Computed values

1. amorphous InGaZnO_x (In/Ga/Zn molar ratio 3/1/2), O atom (neighbours Ga at 1.87 Å (which has 4 O), In at 2.17 Å (5 O), In at 2.21 Å (6 O); 2.96 Å from the defect) at an O vacancy (charge 0; the missing O was bonded to 1 In, 1 Ga and 2 Zn; nearest metals Ga at 1.7 Å, Zn at 1.8 Å, Zn at 1.9 Å, In at 2.6 Å and Ga at 3.3 Å): LAK ΔSCF on r²SCAN geometries (remark: not checked against measurements; a learned potential made the glass) core-level O 1s binding-energy shift (relative to its element's mean in the defect-free film) 0.25 eV
2. indium gallium oxide (amorphous, 3 In per 1 Ga), O atom (of a hydroxyl; neighbours Ga at 1.90 Å (which has 3 O), In at 2.09 Å (6 O); H at 0.972 Å; 0.97 Å from the defect) at interstitial H (charge -1; as a hydroxyl; nearest metals Ga at 2.5 Å, In at 2.6 Å, In at 2.9 Å, Ga at 3.0 Å and In at 3.1 Å): r²SCAN ΔSCF (remark: a learned potential made the glass; metals trap two of the electrons, and in HSE06 such forms are almost never as stable as charge +1; without the cell's charged background, about 0.2 eV higher per unit of positive charge) core-level O 1s binding-energy shift (relative to its element's mean in the defect-free film) 1.56 eV
3. Pt(111)/a-HfO2/Pt(111), O atom (bonded to 3 Hf at 2.09 to 2.19 Å and 1 Pt at 2.14 Å; 1.9 Å into the amorphous HfO2 from the electrode's outer plane) in a stack: PBEsol ΔSCF on r²SCAN geometries (remark: atoms' shifts narrowly missed their lab check; one small model of the interface; the stack has a lower, rebuilt form; the shift's zero is unsure by a few tenths of an eV) core-level O 1s binding-energy shift (relative to the mean line 3 to 5.5 Å from the metal in the amorphous HfO2) 0.16 eV, initial-state part of the O 1s shift (relative to the mean line 3 to 5.5 Å from the metal in the amorphous HfO2) 0.93 eV, final-state (screening) part of the O 1s shift (relative to the mean line 3 to 5.5 Å from the metal in the amorphous HfO2) -0.77 eV
4. amorphous InGaZnO_x (In/Ga/Zn molar ratio 4/2/3), random atom, pristine structure: HSE06 ΔSCF on r²SCAN geometries (remark: not checked against measurements; a learned potential made the glass) core-level O 1s binding-energy shift (relative to its element's mean in the defect-free film, mean over 48 sites) -0.06 eV, core-level O 1s binding-energy shift (relative to its element's mean in the defect-free film, lowest of 48 sites) -0.75 eV, core-level O 1s binding-energy shift (relative to its element's mean in the defect-free film, highest of 48 sites) 0.69 eV, scatter (1σ) of the core-level O 1s binding-energy shift (over 48 sites) 0.36 eV, core-level O 1s binding-energy shift (relative to its element's mean in the defect-free film, mean over the 4 sites where it's bonded to 2 In and 1 Ga) 0.02 eV, core-level O 1s binding-energy shift (relative to its element's mean in the defect-free film, mean over the 3 sites where it's bonded to 2 In, 1 Ga and 1 Zn) -0.24 eV
5. amorphous In-Ga-Zn oxide (In:Ga:Zn = 2:1:1), O atom (neighbours Ga at 1.85 Å (which has 4 O), Zn at 1.90 Å (4 O), In at 2.22 Å (4 O), In at 2.32 Å (6 O); 3.49 Å from the defect) at an O vacancy holding one H (charge +1; as H on metal; the missing O was bonded to 1 In and 2 Ga; nearest metals In at 1.9 Å, Ga at 2.4 Å, Ga at 2.7 Å, Zn at 3.2 Å and Zn at 3.3 Å): HSE06 ΔSCF on r²SCAN geometries (remark: not checked against measurements; a learned potential made the glass; without the cell's charged background, about 0.2 eV higher per unit of positive charge) core-level O 1s binding-energy shift (relative to its element's mean in the defect-free film) -0.01 eV
6. HfSiO4 (#141), vacant hafnium site (VHf), charge 0, atom: O with 1 O at 1.49 Å and 1 Si at 1.70 Å, 1.9 Å from the defect: HSE06 ΔSCF on r²SCAN geometries (remark: such values missed their lab check) core-level O 1s binding-energy shift (relative to the perfect crystal) 2.07 eV
7. amorphous InGaZnO4 (cooled at 270 K/ps), O atom (neighbours Zn at 1.98 Å (which has 4 O), Zn at 1.98 Å (5 O), In at 2.08 Å (4 O), Zn at 2.19 Å (4 O); 3.14 Å from the defect) at an O vacancy holding one H (charge -1; as H on metal; the missing O was bonded to 2 In and 1 Ga; nearest metals Ga at 1.6 Å, In at 2.1 Å, In at 2.7 Å, Ga at 3.5 Å and Ga at 3.6 Å): r²SCAN ΔSCF (remark: not checked against measurements; a learned potential made the glass; it may ionize in a larger cell; metals trap two of the electrons, and in HSE06 such forms are almost never as stable as charge +1; without the cell's charged background, about 0.2 eV higher per unit of positive charge) core-level O 1s binding-energy shift (relative to its element's mean in the defect-free film) -0.37 eV
8. monoclinic HfO2(010) slab contacted on both sides by TiN(001), with a surplus of 3.7 O atoms nm⁻², O atom (bonded to 1 Si at 1.67 Å and 2 Hf at 2.11 to 2.28 Å; bonded to the added Si; 2.0 Å into the monoclinic HfO2(010) from the electrode's outer plane) at Si on Ti's site (0.4 Å outside the electrode's outer plane) in a stack: r²SCAN ΔSCF (remark: atoms' shifts narrowly missed their lab check; one small model of the interface; the shift's zero is unsure by a few tenths of an eV) core-level O 1s binding-energy shift (relative to the mean line 3 to 5.5 Å from the metal in the monoclinic HfO2(010) without the defect) 0.62 eV
9. all-amorphous HfO2-on-Al2O3 stack, O atom (bonded to 1 Al at 1.83 Å and 3 Hf at 2.12 to 2.30 Å; 2.6 Å from the defect's centre; 0.6 Å into the amorphous HfO2 from the interface) at an O vacancy (charge -2; 0.5 Å into the amorphous Al2O3 from the interface) in a stack: PBEsol ΔSCF on HSE06 geometries (remark: atoms' shifts narrowly missed their lab check; one small model of the interface) core-level O 1s binding-energy shift (relative to the mean line inside the amorphous HfO2 without the defect) 0.44 eV, initial-state part of the O 1s shift (relative to the mean line inside the amorphous HfO2 without the defect) 0.33 eV, final-state (screening) part of the O 1s shift (relative to the mean line inside the amorphous HfO2 without the defect) 0.11 eV
10. hydroxylated wurtzite ZnO(0001), with 5.6 bridging OH per nm², surface O atom (bonded to 4 Zn; 2.1 Å below the surface's top heavy atom; one of 6 alike): r²SCAN ΔSCF on r²SCAN+rVV10 geometries (remark: the slab has an unscreened polarization field; the slab's own field lowers the top's lines by roughly 0.2 eV against the substrate's) core-level O 1s binding-energy shift (relative to the substrate's own line) -0.22 eV, initial-state part of the O 1s shift (relative to the substrate's own line) -0.41 eV
11. amorphous InGaZnO_x (In/Ga/Zn molar ratio 1/3/2), O atom (neighbours Ga at 1.92 Å (which has 4 O), Ga at 1.93 Å (4 O), In at 2.14 Å (5 O); 2.51 Å from the defect) at an O vacancy (charge +2; the missing O was bonded to 1 In and 3 Ga; nearest metals Ga at 2.2 Å, In at 2.3 Å, Ga at 2.5 Å, Ga at 2.6 Å and Ga at 3.0 Å): r²SCAN ΔSCF (remark: not checked against measurements; a learned potential made the glass; without the cell's charged background, about 0.2 eV higher per unit of positive charge) core-level O 1s binding-energy shift (relative to its element's mean in the defect-free film) 0.65 eV
12. HfO2/SiO2 on Si(001), O atom (bonded to 2 Si at 1.64 to 1.67 Å with an angle of 141°; 3.4 Å from the defect's centre; 1.0 Å into the amorphous SiO2 from the Si/SiO2 interface at the channel's upper face) at a Si dangling bond (backed by three Si) (charge 0; spin moment 1 μB; 0.6 Å into the Si from the Si/SiO2 interface at the channel's upper face) in a stack: HSE06 ΔSCF (remark: atoms' shifts narrowly missed their lab check; one small model of the interface; the mean of any spin-split line) core-level O 1s binding-energy shift (relative to the mean line inside the amorphous SiO2 on the channel's upper face without the defect) -0.66 eV
13. amorphous InGaZnO_x (In/Ga/Zn molar ratio 1/2/1), O atom (of a hydroxyl; neighbours Ga at 2.07 Å (which has 5 O), In at 2.23 Å (6 O), In at 2.25 Å (5 O); H at 0.978 Å; 0.98 Å from the defect) at interstitial H (charge +1; as a hydroxyl; nearest metals Ga at 2.5 Å, In at 2.7 Å, Zn at 2.7 Å, In at 2.9 Å and Ga at 2.9 Å): r²SCAN ΔSCF (remark: a learned potential made the glass; without the cell's charged background, about 0.2 eV higher per unit of positive charge) core-level O 1s binding-energy shift (relative to its element's mean in the defect-free film) 1.27 eV
14. TiN(111)–orthorhombic Hf0.5Zr0.5O2–TiN(111) sandwich structure with its oxygen content raised by 5.6 atoms/nm², O atom (bonded to 2 Zr at 2.08 to 2.28 Å and 2 Hf at 2.16 to 2.21 Å; 2.4 Å from the defect's centre; 4.1 Å into the orthorhombic Hf0.5Zr0.5O2 from the electrode's outer plane that the polarization points away from) at an O vacancy (3.8 Å into the orthorhombic Hf0.5Zr0.5O2 from the electrode's outer plane that the polarization points away from) in a stack: PBEsol ΔSCF on r²SCAN geometries (remark: atoms' shifts narrowly missed their lab check; one small model of the interface; the oxide has a head-to-head domain wall; the shift's zero is unsure by a few tenths of an eV) core-level O 1s binding-energy shift (relative to the mean line 3 to 5.5 Å from the metal in the orthorhombic Hf0.5Zr0.5O2 without the defect) 0.04 eV, initial-state part of the O 1s shift (relative to the mean line 3 to 5.5 Å from the metal in the orthorhombic Hf0.5Zr0.5O2 without the defect) 0.10 eV, final-state (screening) part of the O 1s shift (relative to the mean line 3 to 5.5 Å from the metal in the orthorhombic Hf0.5Zr0.5O2 without the defect) -0.06 eV
15. amorphous InGaZnO_x (In/Ga/Zn molar ratio 3/1/1), O atom (of a hydroxyl; neighbours Ga at 2.03 Å (which has 6 O), In at 2.18 Å (4 O), In at 2.22 Å (6 O); H at 0.971 Å; 0.97 Å from the defect) at interstitial H (charge -1; as a hydroxyl; nearest metals Ga at 2.3 Å, In at 2.5 Å, In at 2.5 Å, In at 2.8 Å and Ga at 2.9 Å): HSE06 ΔSCF on r²SCAN geometries (remark: a learned potential made the glass; it may ionize in a larger cell; metals trap two of the electrons, and in HSE06 such forms are almost never as stable as charge +1; includes a lasting rearrangement of the glass; without the cell's charged background, about 0.2 eV higher per unit of positive charge) core-level O 1s binding-energy shift (relative to its element's mean in the defect-free film) 1.43 eV
16. a-HfO2 with OH coverage of 6.7 nm⁻², O atom (bonded to N) of intact adsorbed N2O, at a coverage of 0.84/nm²: r²SCAN ΔSCF on r²SCAN+rVV10 geometries (remark: not checked against measurements; one small patch, and a learned potential made the glass; less sure, as electrons probably drifted into a level that the hole pulls down) core-level O 1s binding-energy shift (relative to O bonded to N in gaseous N2O) -1.63 eV, final-state (screening) part of the O 1s shift (relative to O bonded to N in gaseous N2O) -1.91 eV
17. a-Al2O3 between two Mo(110) contacts (6.2 extra O/nm²), O atom (bonded to 1 Al at 1.88 Å and 3 Mo at 2.06 to 2.17 Å; 1.2 Å outside the electrode's outer plane) in a stack: PBEsol ΔSCF on r²SCAN geometries (remark: atoms' shifts narrowly missed their lab check; one small model of the interface; the stack has a lower, rebuilt form; the shift's zero is unsure by a few tenths of an eV) core-level O 1s binding-energy shift (relative to the mean line 3 to 5.5 Å from the metal in the amorphous Al2O3) -0.80 eV, initial-state part of the O 1s shift (relative to the mean line 3 to 5.5 Å from the metal in the amorphous Al2O3) 0.72 eV, final-state (screening) part of the O 1s shift (relative to the mean line 3 to 5.5 Å from the metal in the amorphous Al2O3) -1.52 eV
18. amorphous InGaZnO_x (In/Ga/Zn molar ratio 1/1/2), O atom (of a hydroxyl; neighbours In at 2.08 Å (which has 5 O), In at 2.28 Å (4 O), Zn at 2.29 Å (5 O); H at 0.986 Å; 0.99 Å from the defect) at interstitial H (charge -1; as a hydroxyl; nearest metals Zn at 2.3 Å, In at 2.5 Å, In at 2.8 Å, Zn at 2.8 Å and Ga at 3.1 Å): LAK ΔSCF on r²SCAN geometries (remark: a learned potential made the glass; it may ionize in a larger cell; metals trap two of the electrons, and in HSE06 such forms are almost never as stable as charge +1; includes a lasting rearrangement of the glass; without the cell's charged background, about 0.2 eV higher per unit of positive charge) core-level O 1s binding-energy shift (relative to its element's mean in the defect-free film) 1.20 eV
19. amorphous InGaZnO4 capped with amorphous SiO2 (model no. 2), O atom (bonded to 1 H at 0.97 Å and 2 Ga at 1.95 Å; bonded to the added H; 4.1 Å into the amorphous InGaZnO4 from the interface) at N on O's site with added H (charge +4; spin moment 2 μB; 2.6 Å into the amorphous InGaZnO4 from the interface) in a stack: r²SCAN ΔSCF on HSE06 geometries (remark: atoms' shifts narrowly missed their lab check; one small model of the interface; the mean of any spin-split line; includes a wider rearrangement of the stack) core-level O 1s binding-energy shift (relative to the same atom without the defect) 2.66 eV
20. (001)Si/SiO2 structure (model no. 2), O atom (bonded to 2 Si at 1.62 to 1.67 Å with an angle of 119°; 1.4 Å from the defect's centre; 1.3 Å into the Si from the interface) at a regular Si-Si bond with added H and NH2 (charge 0; 0.4 Å into the Si from the interface) in a stack: HSE06 ΔSCF (remark: atoms' shifts narrowly missed their lab check; one small model of the interface) core-level O 1s binding-energy shift (relative to the same atom without the defect) -0.19 eV
21. α-Al2O3 (#167), cobalt at an interstitial site (Co(i)), charge +3, atom: O with 1 Co at 1.88 Å and 4 Al at 1.90 to 2.15 Å, 1.9 Å from the defect: PBEsol ΔSCF on r²SCAN geometries (remark: such values missed their lab check) core-level O 1s binding-energy shift (relative to the perfect crystal) 1.85 eV
22. amorphous InGaZnO_x (In/Ga/Zn molar ratio 1/4/1), O atom (of a hydroxyl; neighbours Ga at 1.94 Å (which has 5 O), In at 2.09 Å (5 O); H at 0.987 Å; 0.99 Å from the defect) at interstitial H (charge +1; as a hydroxyl; nearest metals Ga at 2.4 Å, Ga at 2.6 Å, In at 2.6 Å, Ga at 2.8 Å and Ga at 2.9 Å): LAK ΔSCF on r²SCAN geometries (remark: a learned potential made the glass; includes a lasting rearrangement of the glass; without the cell's charged background, about 0.2 eV higher per unit of positive charge) core-level O 1s binding-energy shift (relative to its element's mean in the defect-free film) 0.95 eV
23. clean rutile-TiO2(110) slab, O atom (in ClMoO2; bonded to Mo) of the adsorbed product of the step MoO2Cl2 → MoO2Cl* + Cl*, at a coverage of 0.87/nm²: r²SCAN ΔSCF on r²SCAN+rVV10 geometries (remark: not checked against measurements; the product may have lower forms) core-level O 1s binding-energy shift (relative to O bonded to Mo in gaseous MoO2Cl2) -1.69 eV, initial-state part of the O 1s shift (relative to O bonded to Mo in gaseous MoO2Cl2) 0.16 eV, final-state (screening) part of the O 1s shift (relative to O bonded to Mo in gaseous MoO2Cl2) -1.85 eV
24. all-amorphous La2O3-on-SiO2 stack, O atom (bonded to 3 La at 2.28 to 2.31 Å; 5.7 Å into the amorphous La2O3 from the interface) in a stack: HSE06 ΔSCF (remark: atoms' shifts narrowly missed their lab check; one small model of the interface) core-level O 1s binding-energy shift (relative to the mean line inside the amorphous La2O3) -0.37 eV
25. Mo(110) (clean surface), O atom (bonded to C and Si) of intact adsorbed Si(OEt)4, at a coverage of 0.89/nm²: RPBE ΔSCF on r²SCAN+rVV10 geometries (remark: not checked against measurements; partly dissociated, with a bond stretched by over 18%; the hole is probably overscreened in this small cell) core-level O 1s binding-energy shift (relative to O bonded to C and Si in gaseous Si(OEt)4, after adding the adsorbate-free surface's work function) -0.84 eV
26. 4H-SiC, oxygen-fluorine pair (O(i)–F(C)), 4H polytype, charge +1, on the C site with 4 Si at 1.89 Å, atom: O with 2 Si at 1.64 Å and 1 F at 2.07 Å, part of the defect: PBEsol ΔSCF on r²SCAN geometries (remark: such values missed their lab check) core-level O 1s binding-energy shift (relative to O on C's site at charge +2) -2.35 eV
27. indium gallium oxide (amorphous, 1 In per 2 Ga), O atom (neighbours Ga at 1.81 Å (which has 4 O), Ga at 1.91 Å (4 O), In at 2.14 Å (5 O); 2.56 Å from the defect) at an O vacancy holding one H (charge +1; as H on metal; the missing O was bonded to 1 In and 2 Ga; nearest metals Ga at 1.9 Å, Ga at 2.0 Å, In at 2.3 Å, In at 3.3 Å and Ga at 3.5 Å): r²SCAN ΔSCF (remark: not checked against measurements; a learned potential made the glass; without the cell's charged background, about 0.2 eV higher per unit of positive charge) core-level O 1s binding-energy shift (relative to its element's mean in the defect-free film) 0.33 eV
28. Cu(111) (clean surface), O atom (bonded to C and Si, and to Cu of the surface; one of 2 alike) of intact adsorbed Si(nPr)(OMe)3, at a coverage of 0.67/nm²: r²SCAN ΔSCF on r²SCAN+rVV10 geometries (remark: not checked against measurements) core-level O 1s binding-energy shift (relative to O bonded to C and Si in gaseous Si(nPr)(OMe)3, after adding the adsorbate-free surface's work function) -0.12 eV, initial-state part of the O 1s shift (relative to O bonded to C and Si in gaseous Si(nPr)(OMe)3, after adding the adsorbate-free surface's work function) 2.17 eV, final-state (screening) part of the O 1s shift (relative to O bonded to C and Si in gaseous Si(nPr)(OMe)3, after adding the adsorbate-free surface's work function) -2.29 eV
29. (101) surface of α-cristobalite SiO2 with Si-CH3 groups at a coverage of 4.9 nm⁻², O atom (in O2; bonded to O, and to Si of the surface) of reacted O2 (turned into CH3O2 (with CH3 from the slab, on Si)), at a coverage of 0.61/nm²: PBEsol ΔSCF on r²SCAN+rVV10 geometries (remark: not checked against measurements; other products may be lower) core-level O 1s binding-energy shift (relative to O bonded to 2 H in gaseous H2O) -1.92 eV
30. amorphous InGaZnO_x (In/Ga/Zn molar ratio 4/1/1), O atom (neighbours In at 2.06 Å (which has 5 O), In at 2.13 Å (5 O), In at 2.21 Å (5 O), In at 2.45 Å (5 O); 2.4 Å from the defect) at an O vacancy (charge +2; the missing O was bonded to 2 In and 2 Ga; nearest metals Ga at 2.2 Å, In at 2.3 Å, In at 2.5 Å, Ga at 2.8 Å and Zn at 3.3 Å): HSE06 ΔSCF on r²SCAN geometries (remark: not checked against measurements; a learned potential made the glass; includes a lasting rearrangement of the glass; without the cell's charged background, about 0.2 eV higher per unit of positive charge) core-level O 1s binding-energy shift (relative to its element's mean in the defect-free film) 0.45 eV
31. Ru(0001)-(2×2) with 0.25 ML of O in hcp sites, O atom (bonded to H and C; donating an H bond to O) of intact adsorbed EtCOOH, at a coverage of 0.99/nm²: PBEsol ΔSCF on r²SCAN+rVV10 geometries (remark: not checked against measurements) core-level O 1s binding-energy shift (relative to O bonded to H and C in gaseous EtCOOH, after adding the adsorbate-free surface's work function) -1.50 eV
32. indium zinc oxide (amorphous, 1 In per 1 Zn), O atom (neighbours Zn at 1.93 Å (which has 4 O), In at 2.08 Å (5 O), Zn at 2.12 Å (4 O), In at 2.24 Å (6 O); 2.93 Å from the defect) at an O vacancy (charge +2; the missing O was bonded to 1 In and 3 Zn; nearest metals Zn at 2.3 Å, Zn at 2.3 Å, Zn at 2.5 Å, In at 2.5 Å and Zn at 3.0 Å): r²SCAN ΔSCF (remark: not checked against measurements; a learned potential made the glass; without the cell's charged background, about 0.2 eV higher per unit of positive charge) core-level O 1s binding-energy shift (relative to its element's mean in the defect-free film) 0.14 eV